* Mg2Hg2Se3Te (space group P-4m2, #115): r²SCAN enthalpy of formation -0.82 eV atom⁻¹
* PtBiTe (space group Pmn21), +1.6% uniaxial strain along [001]: r²SCAN unit-cell edge length a 4.240 Å, lattice constant b 5.518 Å, lattice parameter c 6.812 Å, density ρ 11.08 g cm⁻³, ⟨d_NN⟩ 2.760 Å, shortest Pt–neighbor distance in the first coordination shell 2.745 Å; vs observed: unstrained PtBiTe (maslovite, Pa-3): density 11.81 g/cm³ (calculated from X-ray cell)